Task: estimate the DFT (r2SCAN) result for C$_{5}$Hf$_{2}$Ti$_{6}$ (R$\bar{3}$m).
Answer: mean atomic volume 13.0 Å^3/atom

Task: estimate the DFT (r2SCAN) result for neutral V$_{N}$ in Ba$_{3}$N (P$\bar{3}$1m) (24 atoms/cell).
Answer: DOS within ~0.4 eV of E$_{F}$ 0.964 states/eV per atom

Q: What does DFT-LDA give for AsBCo$_{2}$W$_{2}$ (Pmn2$_{1}$)?
A: The DOS within ~0.4 eV of E$_{F}$ is 0.668 states/eV per atom.

Task: estimate the DFT (PBEsol) result for Cd$_{In}$ in InAs (indium arsenide) (R$\bar{3}$m) (doped at 1 in 16, biaxially strained by +0.8% in the (111) plane).
Answer: ΔE$_{sub}$ 0.39 eV

Q: What does DFT (r2SCAN) give for a (11$\bar{2}$0)-oriented surface of ordered Sn$_{0.2}$Ge$_{0.8}$Se$_{0.2}$Te$_{0.8}$ (R3m) (film thickness 6.3 Å)?
A: The γ$_{surf}$ is 0.37 J/m^2.

Q: What does PET-OMat-S (machine-learned potential) give for In2PAs (P3m1)?
A: The mean atomic volume is 28.0 Å^3/atom.

Q: What does DFT (PBE) give for the (10-11) surface of hexagonal GeSb2Te4 (R-3m) (3.7 Å film)?
A: The γ$_{surf}$ is 0.30 J/m^2.

Task: estimate the DFT (r2SCAN) result for HfMgO$_{5}$Ti (C2/m) (remark: doubtful).
Answer: harmonic mean of the directional hole effective masses 1.070 mₑ

Q: What does DFT (PBEsol) give for AgAl$_{2}$Co (P4/mmm)?
A: The magnetic moment per atom is 0.13 μB/atom.

Task: estimate the DFT (PBEsol) result for a (001) thin film of NbC (niobium monocarbide) (~11 Å thick, outermost Nb replaced by Hf).
Answer: workfunction 3.39 eV

Task: estimate the DFT (PBEsol) result for magnesite (magnesium carbonate) (R$\bar{3}$c).
Answer: lattice constant a 4.648 Å and cell parameter along the c axis 14.88 Å
When MgCO3 (R-3c) is measured, a = 4.633, c = 15.013 Å (magnesite, single crystal, natural crystal).

Q: What does DFT (r2SCAN) give for a (100)-oriented surface of AlGa$_{2}$N$_{3}$ (Imm2) (film thickness 6.3 Å)?
A: The γ$_{surf}$ is 2.17 J/m^2.

Task: estimate the PBE0@PBE result for a (100)-oriented surface of GeRuS (Pmn2$_{1}$) (film thickness 7.4 Å).
Answer: computed energy band gap 0.43 eV

Q: What does DFT (PBE) give for a (010)-oriented surface of orthorhombic platinum silicide (film thickness 3.6 Å)?
A: The γ$_{surf}$ is 1.24 J/m^2.

Q: What does DFT (r2SCAN) give for the (0001) surface of corundum-type In2O3 (R-3c) (12.3 Å film)?
A: The γ$_{surf}$ is 1.37 J/m^2.

Task: estimate the DFT (PBE) result for S$_{P}$ in MoP (molybdenum phosphide) (P$\bar{6}$m2) (5.56% S-doped).
Answer: DOS within ~0.4 eV of E$_{F}$ 0.393 states/eV per atom

Task: estimate the r²SCAN+D3(BJ) result for a sheet of 1T-PtSe2 (P-3m1) (3 layers).
Answer: cleavage energy 0.45 J/m^2

Task: estimate the DFT (PBE) result for Cd$_{Ga}$ in GaIn$_{2}$O$_{6}$Sc (R3) (substitution level 1/4).
Answer: lattice constant a 5.420 Å, cell parameter along the c axis 14.52 Å, ⟨d⟩ from the doped site to its 6 NNs 2.273 Å and change in average atomic volume 2.360 %

Task: estimate the SevenNet-l3i5+D3(BJ) (machine-learned potential) result for a neutral Sb-on-Ga antisite (next to 2 As and 2 Sb) in Ga3As2Sb (Cm) (30-atom cell, from the pure elements).
Answer: E$_{form}$ 1.37 eV

Task: estimate the RPBE result for a (001)-oriented surface of rock-salt nickel(II) oxide (film thickness 6.3 Å) (remark: not the ground state).
Answer: computed energy band gap 0.00 eV
As measured, bulk NiO (rock-salt, Fm-3m) has a band gap of 4.0 eV (approximate, gap for the d states).

Q: What does SevenNet-l3i5 (machine-learned potential) give for neutral V$_{Si}$ in CaMgSi (calcium magnesium silicide) (Pnma) (supercell size: 24 atoms, reference: pure elements)?
A: The E$_{form}$ is 1.58 eV.

Task: estimate the HSE06@PBE result for a 2D sheet of BiS$_{3}$Sb (P2$_{1}$/m) (1 layer thick).
Answer: valence band maximum below the vacuum level 6.26 eV

Task: estimate the PET-OMat-S (machine-learned potential) result for neutral Se$_{Mn}$ in MnSe (manganese selenide) (C2/m) (biaxially strained by +2% in the (11$\bar{2}$0) plane, supercell of 36 atoms, selenium-rich).
Answer: E$_{form}$ 0.96 eV

Q: What does r²SCAN+rVV10 give for neutral V$_{Sr}$ in beta-strontium disilicide (I4$_{1}$/amd) (30 atoms/cell)?
A: The DOS within ~0.4 eV of E$_{F}$ is 0.344 states/eV per atom.

Task: estimate the DFT-LDA result for a (11$\bar{2}$0)-oriented surface of NaPSn (P6$_{3}$mc) (film thickness 7.7 Å).
Answer: CBM depth below vacuum 2.90 eV

Q: What does hybrid DFT (HSE06) give for Bi$_{2}$GdLaPt$_{2}$ (P$\bar{4}$m2)?
A: The magnetic moment per atom is 1.19 μB/atom.

Task: estimate the DFT (PBEsol) result for neutral C$_{i}$ in 3R-calcium disilicide (R$\bar{3}$m) (-1.2% biaxial strain in the (0001) plane, 48-atom supercell).
Answer: DOS within ~0.4 eV of E$_{F}$ 0.211 states/eV per atom

Task: estimate the DFT (PBEsol) result for neutral Co$_{Pt}$ in CoPtSi$_{4}$ (R$\bar{3}$m) (24 atoms/cell).
Answer: DOS within ~0.4 eV of E$_{F}$ 0.250 states/eV per atom

Task: estimate the DFT (PBEsol) result for a (001)-oriented surface of rock-salt lutetium monosulfide (film thickness 5.3 Å).
Answer: workfunction 2.72 eV

Q: What does MACE-MPA-0 (machine-learned potential) give for a (110)-oriented surface of CoFe (Pm$\bar{3}$m) (film thickness 11.9 Å)?
A: The γ$_{surf}$ is 2.43 J/m^2.

Task: estimate the PBE0 result for In3Ga2AlN6 (P3m1).
Answer: computed largest spacing between adjacent energy levels near the Fermi level 1.912 eV and computed energy of the lowest unoccupied state relative to the highest occupied state 1.912 eV

Q: What does DFT (PBEsol) give for As$_{Si}$ (site 1 of 5) in GeSi$_{5}$W$_{3}$ (Cm) (substitution level 1/15)?
A: The lattice constant a is 8.537 Å, the lattice parameter b is 3.232 Å, the cell parameter along the c axis is 9.690 Å, the ⟨d⟩ from the doped site to its 10 NNs is 2.661 Å and the change in average atomic volume is 0.886 %.